Computed values

CuAl2 (I4/mcm, no. 140), isolated 0.57 nm thick (110) slab, 5 atomic layers, Al termination on both faces, as-cut d_12 = 1.35 Å to the subsurface Al layer, ordered N overlayer on the top face, coverage 4.9 atoms nm⁻², T = 300 K, I ∥ [1-1-1]
functional: PBEsol on rescaled r2SCAN geometries
remark: not checked against measurements
ballistic conductance per width: 5.70 G₀/nm
ballistic conductance per cross-sectional area: 0.780 ×10¹⁵ S/m²
ratio to the bulk's ballistic conductance per area: 0.793
ratio to the bulk's conductivity (at the same constant relaxation time): 0.468
ratio to the clean film's ballistic conductance (along the same crystal direction): 0.698

aqueous cleavage of the Si-O bond of Si(OH)3-OPO(OH)2 (a cluster model of phosphosilicate glass) by water (helped by H3PO4), plus 3 explicit H2O, etchant conc. 1 M, proceeding associatively
functional: LC-ωPBE-D3(BJ)/SMD//B3LYP-D4
remark: this method missed its lab check
Gibbs energy barrier at 25 °C (largest rise from the reactants or any minimum reached first): 47.2 kJ/mol
log10 of the Eyring rate per bond in s⁻¹ (25 °C, 1 mol/L of etchant): 4.5

gas-phase reaction GeMe3(NEtMe) → GeMe2(NEtMe) + Me
functional: ωB97M-V//PBE0-D3(BJ)
bond dissociation enthalpy at 298 K: 322.4 kJ/mol
Gibbs energy of reaction at 298 K and 1 bar: 274 kJ/mol
Gibbs energy of reaction at 500 K and 1 bar: 240 kJ/mol
Gibbs energy of reaction at 700 K and 1 bar: 207 kJ/mol

single gas-phase pair of neutral Ca and La atoms, lowest state identified, spin-unrestricted SCF
functional: scalar-relativistic Hartree-Fock
remark: unlike r2SCAN's
net number of unpaired spins (0.4 Å apart): 3
net number of unpaired spins (0.45 Å apart): 3
net number of unpaired spins (1.5 Å apart): 5

reaction MoCp(CO)2(NO)(g) + 3/2 O2(g) → Mo(s) + HCN(g) + 6 CO(g) + 2 H2(g)
functional: r2SCAN+rVV10//rev-vdW-DF2
remark: this method missed its lab check, putting depositions too far uphill
electronic reaction energy: 1.12 eV
reaction free energy with each gas at 1 bar (200 °C): -4.20 eV
reaction free energy with each gas at 1 bar (300 °C): -5.15 eV
reaction free energy with each gas at 1 bar (400 °C): -6.11 eV

Au (Fm-3m, no. 225), isolated 3.1 nm thick (100) slab, 15-atomic-layer film with current flowing along [001] at 300 K
functional: PBEsol on rescaled r2SCAN geometries
remark: not checked against measurements
ballistic conductance per width (Fermi level shifted by -0.2 eV): 32.4 G₀/nm
ballistic conductance per width (Fermi level shifted by -0.1 eV): 32.5 G₀/nm
ballistic conductance per width (Fermi level shifted by +0.1 eV): 33.8 G₀/nm
ballistic conductance per width (Fermi level shifted by +0.2 eV): 34.5 G₀/nm

bare Ru(0001), full inhibitor layer of trichloro(propyl)silane (bound by Si(nPr)Cl3 → SiC3H7Cl* + 2 Cl*), 1.57 nm² cell, 1.3 molecules per nm²
functional: optB88-vdW//r2SCAN+rVV10
remark: r2SCAN+rVV10 missed its lab check on layers' densities and losses; the first product reacted further
mean reaction energy per molecule: -3.62 eV
reaction energy of putting back the most weakly held molecule: -3.62 eV

amorphous mixed oxide of indium, gallium and zinc in the atomic proportions 2:1:1, O atom (bonded to 2 In and 1 Zn; 2.55 Å from the defect) at an O vacancy (charge 0; the missing O was bonded to 3 In and 1 Zn; nearest metals Zn at 1.7 Å, In at 2.1 Å, In at 2.1 Å, In at 2.6 Å and In at 3.5 Å)
functional: r2SCAN
remark: not checked against measurements; a learned potential made the glass; with the core hole its sign may differ
initial-state O 1s binding-energy shift (relative to its element's mean in the defect-free film): -0.04 eV
initial-state O 1s binding-energy shift (relative to the same atom without the defect): -0.03 eV

metal-insulator-metal stack (amorphous Al2O3, TiN(001) electrodes), O atom (bonded to 3 Al at 1.80 to 2.02 Å and 1 Ti at 2.10 Å; 2.0 Å into the amorphous Al2O3 from the electrode's outer plane) in a stack
functional: r2SCAN ΔSCF
remark: atoms' shifts narrowly missed their lab check; one small model of the interface; the stack has a lower, rebuilt form; the shift's zero is unsure by a few tenths of an eV
core-level O 1s binding-energy shift (relative to the mean line 3 to 5.5 Å from the metal in the amorphous Al2O3): -0.90 eV

amorphous HfO2 with 6.7 OH/nm², reaction O-H* + Hf(NMe2)4 → O-Hf(NMe2)3* + HNMe2 (Hf(NMe2)4 = tetrakis(dimethylamido)hafnium) at a full inhibitor layer of methanethiol (bound by MeSH + OH* → CH3S* + H2O; 3.3 per nm²), supercell area of 1.19 nm²
functional: optB88-vdW//r2SCAN+rVV10
remark: not checked against measurements; from a constrained structure, not a true saddle; one patch of a glass that a learned potential made
transition-state energy (relative to the separated reactants): -1.48 eV
shift of the transition-state energy by the inhibitor (inhibited less uninhibited surface, each at its best site): 0.53 eV

ferroelectric Pca2_1 HfO2(001) film sandwiched between Mo(110) electrodes under short-circuit conditions, t = 8 cation planes, Mo (bcc) strained to film, abrupt, single-domain, P relative to Fm-3m fluorite
functional: LDA on r2SCAN+rVV10 geometries
remark: not checked against measurements
out-of-plane electric field in the film (negative if it opposes the polarization): 1.2 MV/cm

*CH3CH2CH2C → *CH3CH2CHC + *H over Ir(111)
functional: harmonic transition-state theory on optB88-vdW//rev-vdW-DF2
remark: the same calculation in rev-vdW-DF2 missed its lab check on barriers
log10 of the forward rate constant in s⁻¹ (200 °C): 5.3
log10 of the forward rate constant in s⁻¹ (300 °C): 6.6
log10 of the forward rate constant in s⁻¹ (400 °C): 7.5
log10 of the backward rate constant in s⁻¹ (300 °C, per site at unit coverages): 6.4